Simulation summary

PBEsol gives Se substituting for Te (next to 3 Cd and 1 Zn) in Cd5ZnTe6 (I222) (1 in 12) a calculated ε(lowest unoccupied) − ε(highest occupied) of 0.065 eV. r2SCAN+D3(BJ) predicts that Ta3Zn2N (P4132) has a calculated ε(lowest unoccupied) − ε(highest occupied) of 0.000 eV. DD-r2SCANH predicts that the point defect Pd(Ca) in B1 CaO (1 out of 16) has a calculated ε(lowest unoccupied) − ε(highest occupied) of 4.541 eV, a M_tot per cell of 2 Bohr magnetons and a maximum site-projected spin moment of 1.430 Bohr magnetons. PBEsol predicts that the point defect S(Cl) in PuCs2Cl6 (P-3m1) (1 out of 18) has a calculated ε(lowest unoccupied) − ε(highest occupied) of 0.187 eV. LDA gives In2PAs (P3m1) a calculated ε(lowest unoccupied) − ε(highest occupied) of 0.000 eV. vdW-DF-cx predicts that the point defect In(Cd) in CdSe (Fm-3m) (1 out of 27) has a calculated ε(lowest unoccupied) − ε(highest occupied) of 0.000 eV. SOGGA predicts that the point defect Va(As)× (site 1 of 4) in Al3As2Sb (P1) (24-atom host supercell) has a calculated ε(lowest unoccupied) − ε(highest occupied) of 0.000 eV. DD-PBE0 gives P substituting for O (4-fold site) in Ca2ZnO3 (Cmc21) (1 in 24) a calculated ε(lowest unoccupied) − ε(highest occupied) of 2.314 eV, a M_tot per cell of 1 Bohr magnetons and a maximum site-projected spin moment of 0.310 Bohr magnetons. PBEsol gives the point defect Si(B) (site 5 of 7) in B7N4P3 (Imm2) (14.3% Si-doped) a calculated ε(lowest unoccupied) − ε(highest occupied) of 0.000 eV. HSE06 predicts that CuBiIn4Se8 (R3m) has a calculated ε(lowest unoccupied) − ε(highest occupied) of 0.147 eV. LDA predicts that the point defect Br(Te) in ZrSeTe (P21/m) (25% Br-doped) has a calculated ε(lowest unoccupied) − ε(highest occupied) of 0.000 eV. HSE06 gives the point defect Cl(O) in BaRb2O2 (C2/m) (1 out of 14) (remark: doubtful: the run may have ended in a false, metastable or unconverged electronic or spin state) a calculated ε(lowest unoccupied) − ε(highest occupied) of 0.000 eV, a M_tot per cell of 0.000 Bohr magnetons and a maximum site-projected spin moment of 0.000 Bohr magnetons. r²SCAN predicts that the point defect Cd(Hg) in HgCuAgGeSe4 (I-4) (1 out of 4) has a calculated ε(lowest unoccupied) − ε(highest occupied) of 0.000 eV. r²SCAN predicts that the point defect In(S) (site 1 of 3) in HfS3 (P21/m) (8.33% In-doped) has a calculated ε(lowest unoccupied) − ε(highest occupied) of 0.000 eV. LDA predicts that the point defect Cl(As) in GeAs2Te4 (R-3m) (1 out of 8) has a calculated ε(lowest unoccupied) − ε(highest occupied) of 0.000 eV. rVV10 predicts that the point defect Mg(Bi) (next to 6 Te) in sulphotsumoite (Bi3Te2S) (1 out of 18) has a calculated ε(lowest unoccupied) − ε(highest occupied) of 0.000 eV. PBEsol predicts that the point defect S(N) (site 8 of 8) in ordered Sc0.625In0.375N (P4mm) (12.5% S-doped) has a calculated ε(lowest unoccupied) − ε(highest occupied) of 0.000 eV. r2SCAN+D3(BJ)-ATM predicts that the point defect F(O) (site 5 of 7) in Ti13Ba2O22 (Cmce) (1 out of 44) has a calculated ε(lowest unoccupied) − ε(highest occupied) of 0.000 eV. PBEsol+SOC predicts that the point defect Au(Ga) in α-GaAgO2 (1 out of 7) has a calculated ε(lowest unoccupied) − ε(highest occupied) of 0.000 eV. r2SCAN+D4 gives a neutral Ga-on-Sb antisite (site 5 of 5) in Ga2Al5As2Sb5 (R3m) (42-atom cell) a calculated ε(lowest unoccupied) − ε(highest occupied) of 0.000 eV. PBEsol predicts that Ga5InAs4Sb2 (Pmm2) has a calculated ε(lowest unoccupied) − ε(highest occupied) of 0.000 eV. HISS predicts that Ir substituting for Nb in wolframite-type ScNbO4 (P2/c) (1 in 4) has a calculated ε(lowest unoccupied) − ε(highest occupied) of 2.330 eV, a M_tot per cell of 2 Bohr magnetons and a maximum site-projected spin moment of 1.070 Bohr magnetons. PBEsol gives Sn substituting for P in BaFe2P2O8 (R-3) (25% Sn) a calculated ε(lowest unoccupied) − ε(highest occupied) of 0.000 eV. HSE06 predicts that the point defect Si(Ru)× in RuTaLiSi (F-43m) (32-atom host supercell) (remark: doubtful: the moment doesn't fit the electron count, so bands are partly filled on this k-mesh) has a calculated ε(lowest unoccupied) − ε(highest occupied) of 0.000 eV, a M_tot per cell of 3.5 Bohr magnetons and a maximum site-projected spin moment of 0.447 Bohr magnetons.